DFT results

[GGA-PBEsol] hexagonal CInMoTa (No. 187): electronic density of states near the Fermi level (within about 0.2 eV) = 0.501 states/eV per atom, G_VRH = 98.73 GPa, Young's modulus E in the Hill approximation = 251.5 GPa, elastic modulus C11 = 306.0 GPa, elastic modulus C12 = 92.12 GPa, elastic modulus C13 = 143.2 GPa
[HSE] Sr2GaO4 (I4/mmm): elastic modulus C44 = 10.08 GPa, Hill-averaged Poisson ratio = 0.382, polycrystalline longitudinal sound velocity = 5.377 km/s, speed of sound (shear waves, polycrystal) = 2.347 km/s, Debye temperature from elastic constants = 330.3 K